Simulation summary

NbAu in Pmma by r²SCAN => electron-phonon coupling strength λ 0.427, mean free path l_e of conduction electrons at 300 K 5.496 nm
BaCaSbBr in R-3m, no. 166 by GGA-PBEsol => static refractive index n(0) averaged over directions 2.425